Computed values

[SevenNet-l3i5 (machine-learned potential)] orthorhombic CrCoB2 in Pmn2_1: bulk elastic modulus = 249 GPa
[vdW-DF] WMoS2Se2 in P-6m2, +3% biaxial strain in the (0001) plane: V/N = 23 Å3/atom